First-principles data

We ran r2SCAN meta-GGA on the (10-1) face of NaLi3WO5 (P-1) and found that its surface energy γ is 0.62 J/m^2.
When PdPt3Sc4O14 (R-3m) (temperature: 1600) is calculated with PET-MAD, by classical dynamics at 300 K, the α_L(300 K) from MD with a universal MLIP is 10.0 ppm/°C.
We ran r2SCAN meta-GGA on the (112) face of Tm3Pt3Ga8 (Immm) and found that its surface energy γ is 1.32 J/m^2.
We ran r2SCAN meta-GGA on KAs3O5 (C2/m) and found that its density is 3.15 g/cm³, its ΔE vs. competing phases is 44 meV per atom and its cohesive energy per atom is 4.03 eV atom⁻¹.
When the (211) surface of Lu3Ru4Ge13 (Pm-3n) is calculated with DFT (PBEsol), the surface energy γ is 1.41 J/m^2.
When CaTh4(AsO4)6 (I-4m2) is calculated with r2SCAN meta-GGA, the atomic volume is 14.4 Å³ per atom.
We ran r2SCAN meta-GGA on MgBe8C3N2 (P-3m1) and found that its shear modulus μ is 210 GPa and its elastic modulus (E) is 467 GPa.
We ran r2SCAN meta-GGA on Cs2MgSn (Cmcm) and found that its magnetic moment is 0.00 Bohr magnetons per atom.
We ran r2SCAN meta-GGA on Sr6Mo5O20(AsO4) (P-1) and found that its atomic volume is 14.5 Å³ per atom.
When ordered GaSe0.5S0.5 (R3m) is calculated with HSE06+D3, the calculated energy band gap is 2.00 eV.
When NaSi4As5 (P21/m) is calculated with r2SCAN+rVV10, with faces that a learned potential relaxed and DFT didn't, the E_f (5 nm NP, from slabs relaxed by MLIP, not DFT) is -0.062 eV atom⁻¹.
When La3MnSi5 (P-62c) is calculated with r2SCAN meta-GGA, the density is 5.14 g/cm³, the ΔE vs. competing phases is 24 meV per atom, the cohesive energy per atom is 4.96 eV atom⁻¹ and the DOS(E_F) is 0.38 per eV per atom.